Task: estimate the r2SCAN+rVV10 result for Gd-substituted m-phase Hf$_{0.5}$Zr$_{0.5}$O$_2$ (P21/c) with a Gd cation fraction of 18.8% and a compensating O-vacancy fraction of 4.69% (stress-free, one quasi-random Hf13Zr13Gd6O61 cell) (remark: not checked against measurements; the polar phase is strongly distorted; a more distorted form of the stress-free polar phase is lower).
Answer: ΔE vs. Pca2_1 -5.4 meV per formula unit

Task: estimate the HSE06 on r2SCAN+rVV10 geometries result for dual cation-doped m-ZrO$_2$ (P21/c) with Gd on 6.25% and Ce on 3.12% of cation sites and charge-compensating vacancies on 1.56% of O sites (stress-free, one quasi-random Zr29Gd2CeO63 cell) (remark: not checked against measurements).
Answer: ΔE vs. Pca2_1 -37.8 meV per formula unit

Q: What does DFT (r2SCAN) give for (In, Nb)-codoped t-ZrO$_2$ (P42/nmc) with dopants on 6.25% and 6.25% of cation sites, respectively (stress-free, one quasi-random Zr28In2Nb2O64 cell) (remark: the same calculation in r2SCAN+rVV10 missed its lab check)?
A: The ΔE vs. Pca2_1 is 28.4 meV per formula unit.

Task: estimate the DFT (LDA) result for tetragonal (P42/nmc) HfO2 with La on 3.12% of the cation sites and Ta on 3.12% of the cation sites (stress-free, one quasi-random Hf30LaTaO64 cell) (remark: the same calculation in r2SCAN+rVV10 missed its lab check; the tetragonal cell is distorted, and is tetragonal only on average).
Answer: ΔE vs. Pca2_1 57.3 meV per formula unit